Computed values

When the aqueous cleavage of the Si-O bond of Si(OH)-O at a corner of the cube Si8O12, whose other corners bear H (a cluster model of SiO2) by water (helped by H3PO4) (3 further explicit waters, etchant at 1 mol/L, associative path) is calculated with r2SCAN-D4/SMD//B3LYP-D4 (remark: this method missed its lab check; in ωB97M-V/SMD it lies below a neighboring minimum, so is no barrier from that side), the ΔG(separated reactants → TS1) for Si-O formation with 2 H transfers at 25 °C is 73.9 kJ mol⁻¹.

When the breaking of the silicon-silicon bond in SiF3-SiH2F (a molecular model of silicon) by the F⁻ ion in water (3 extra explicit H2O, [etchant] = 1 M, associative pathway) is calculated with ωB97M-V/SMD//B3LYP-D4 (remark: this method missed its lab check; no saddle was found, so a constrained structure stands in for it), the free energy of the Si–F bond-forming transition state TS1 relative to the isolated reactants at 25 °C is 28.5 kJ mol⁻¹ and the relative Gibbs energy of transition state 3 (separated reactants = 0), Si–Si bond cleavage, 25 °C is 37.8 kJ mol⁻¹.

We ran LC-ωPBE-D3(BJ)/SMD//B3LYP-D4 on the aqueous cleavage of the Si-N bond of Si(OSiH3)2(NH2)-NHSiH3 (a cluster model of silicon oxynitride) by HO2⁻ (keeping its O-O bond) (3 extra explicit H2O, [etchant] = 1 M, associative pathway) (remark: this method missed its lab check; the vibrations don't confirm a saddle) and found that its free energy of the Si–O bond-forming transition state TS1 relative to the isolated reactants at 25 °C is 37.0 kJ mol⁻¹.

When the aqueous cleavage of the Si-N bond of Si(OSiH3)2(NH2)-NHSiH3 (a cluster model of silicon oxynitride) by H2PO4⁻ (3 further explicit waters, etchant at 1 mol/L, associative path) is calculated with LC-ωPBE-D3(BJ)/SMD//B3LYP-D4 (remark: this method missed its lab check; no saddle was found, so a constrained structure stands in for it), the free energy of the Si–O bond-forming transition state TS1 relative to the isolated reactants at 25 °C is 39.6 kJ mol⁻¹.

We ran LC-ωPBE-D3(BJ)/SMD//B3LYP-D4 on Ge-O bond breaking by F⁻(aq) in GeO modeled as a Ge(OH)-OGeOH cluster (3 extra explicit H2O, [etchant] = 1 M, associative pathway) (remark: this method missed its lab check; no saddle was found, so a constrained structure stands in for it; in ωB97M-V/SMD it lies below a neighboring minimum, so is no barrier from that side) and found that its free energy of the Ge–O bond-forming transition state TS1 relative to the isolated reactants at 25 °C is 25.0 kJ mol⁻¹.

We ran PBE0-D3(BJ)/SMD//B3LYP-D4 on the aqueous cleavage of the Ge-O bond of Ge(GeH3)(OH)2-OGeH3 (a cluster model of germanium's native oxide) by H2O2 (keeping its O-O bond) (3 extra explicit H2O, [etchant] = 1 M, associative pathway) (remark: this method missed its lab check; in ωB97M-V/SMD it lies below a neighboring minimum, so is no barrier from that side) and found that its ΔG(separated reactants → TS1) for Ge-O formation with 2 H transfers at 25 °C is 72.2 kJ mol⁻¹, its ΔG(separated reactants → TS2) at 25 °C (H transfer) is 69.2 kJ mol⁻¹ and its Gibbs energy ΔG of the Ge–O bond-breaking transition state TS3 at 25 °C referenced to infinitely separated reactants is 48.8 kJ mol⁻¹.

We ran PBE0-D3(BJ)/SMD//B3LYP-D4 on the aqueous cleavage of the Si-N bond of SiCl(OH)2-NHSiH3 (a cluster model of nitride with leftover Cl) by HF with H3PO4 (3 further explicit waters, etchant at 1 mol/L, its parts already together, associative path) (remark: this method missed its lab check; in ωB97M-V/SMD it lies below a neighboring minimum, so is no barrier from that side) and found that its free energy of TS1 (Si–O formation with H transfer) relative to the isolated reactants at 25 °C is 41.2 kJ mol⁻¹ and its ΔG(separated reactants → TS2) at 25 °C (H transfer) is 39.2 kJ mol⁻¹.

We ran ωB97M-V/C-PCM//B3LYP-D4 on the reaction of the OH⁻ anion with GeH2(SiH3)–SiH3 (model compound for SiGe) that cleaves the Ge–Si linkage in water (6 more waters included explicitly, 1 mol dm⁻³ etchant, proceeds directly with no adduct) (remark: this method missed its lab check; no saddle was found, so a constrained structure stands in for it) and found that its ΔG(TS1) vs. separated reactants (Ge-O forms, Ge-Si breaks, 25 °C) is 119.5 kJ mol⁻¹.

We ran LC-ωPBE-D3(BJ)/SMD//B3LYP-D4 on HF/H3O⁺-mediated cleavage of the Ge–N bond in aqueous solution (oxidised germanium nitride surface modelled as a GeF3-NHGe(OH)3 cluster) (associative reaction path, 1 M etchant as a preformed complex, 3 added explicit waters) (remark: this method missed its lab check; in ωB97M-V/SMD it lies below a neighboring minimum, so is no barrier from that side) and found that its free energy of the Ge–O bond-forming transition state TS1 relative to the isolated reactants at 25 °C is 28.6 kJ mol⁻¹.

When the cleavage of the Si–H bond in SiH(SiH3)F-H (Si cluster model) by aqueous OH⁻ (3 extra explicit H2O, [etchant] = 1 M, associative pathway) is calculated with r2SCAN-D4/SMD//B3LYP-D4 (remark: this method missed its lab check; no saddle was found, so a constrained structure stands in for it), the free energy of TS1 (Si–O formation with H transfer) relative to the isolated reactants at 25 °C is 28.4 kJ mol⁻¹ and the ΔG(isolated reactants → transition state 2) for cleavage of the Si–H bond at 25 °C is 13.1 kJ mol⁻¹.

When the aqueous oxidation of the Si-Ge bond of Si(GeH3)(SiH3)(OH)-GeH3 (a cluster model of SiGe) by H2O2 (3 further explicit waters, etchant at 1 mol/L, multistep oxidation) is calculated with ωB97M-V/SMD//B3LYP-D4 (remark: this method missed its lab check; in ωB97M-V/SMD it lies below a neighboring minimum, so is no barrier from that side), the free energy of TS1 (Si–O formation with H transfer) relative to the isolated reactants at 25 °C is 71.7 kJ mol⁻¹.

When the aqueous cleavage of the Hf-O bond of Hf(OH)3-OHf(OH)3 (a cluster model of HfO2) by H3PO4 (no further explicit waters, etchant at 1 mol/L, a path on which the metal first binds the new group) is calculated with LC-ωPBE-D3(BJ)/SMD//B3LYP-D4 (remark: this method missed its lab check; in ωB97M-V/SMD it lies below a neighboring minimum, so is no barrier from that side; includes the metal's uptake of water; the metal may hold too few waters; forms with a further bridge, which can be much lower, were left out), the free energy of the Hf–O bond-forming transition state TS1 relative to the isolated reactants at 25 °C is -26.9 kJ mol⁻¹, the ΔG(separated reactants → TS2) at 25 °C (H transfer) is -39.4 kJ mol⁻¹ and the relative Gibbs energy of the third transition state (hydrogen transfer, 25 °C, separated reactants = 0) is -65.9 kJ mol⁻¹.

When the aqueous cleavage of the Si-N bond of Si(NH2)F2-NHSiH3 (a cluster model of silicon nitride) by H3PO4 with H3O⁺ (3 further explicit waters, etchant at 1 mol/L, its parts already together, associative path) is calculated with ωB97M-V/C-PCM//B3LYP-D4 (remark: this method missed its lab check; the vibrations don't confirm a saddle), the free energy of the Si–O bond-forming transition state TS1 relative to the isolated reactants at 25 °C is 20.9 kJ mol⁻¹.

When the aqueous cleavage of the Si-O bond of SiF3-OSiH3 (a cluster model of SiO2) by water (6 further explicit waters, in pure water, associative path) is calculated with PBE0-D3(BJ)/SMD//B3LYP-D4 (remark: this method missed its lab check; no saddle was found, so a constrained structure stands in for it), the free energy of the Si–O bond-forming transition state TS1 relative to the isolated reactants at 25 °C is 26.4 kJ mol⁻¹ and the Gibbs free energy at 25 °C of the 3rd activated complex (Si-O bond scission plus 2 hydrogen transfers) minus that of the isolated reactants is 23.6 kJ mol⁻¹.

We ran ωB97M-V/C-PCM//B3LYP-D4 on the aqueous cleavage of the Si-Si bond of Si(OSiH3)(SiH3)(OH)-SiH3 (a cluster model of silicon with oxygen) by F⁻ (3 further explicit waters, etchant at 1 mol/L, associative path) (remark: this method missed its lab check; no saddle was found, so a constrained structure stands in for it; in ωB97M-V/SMD it lies below a neighboring minimum, so is no barrier from that side) and found that its free energy of the Si–F bond-forming transition state TS1 relative to the isolated reactants at 25 °C is 19.3 kJ mol⁻¹.

When the oxidation of the Ge-Ge bond in the GeH(GeH3)(OH)-GeH3 cluster (a model for germanium) by H2O2 in the presence of HF in aqueous medium (extra explicit H2O: 3, etchant: 1 M and preassociated, oxidation: multistep) is calculated with r2SCAN-D4/SMD//B3LYP-D4 (remark: this method missed its lab check; no saddle was found, so a constrained structure stands in for it), the free energy of TS1 (Ge–O formation with H transfer) relative to the isolated reactants at 25 °C is 61.5 kJ mol⁻¹.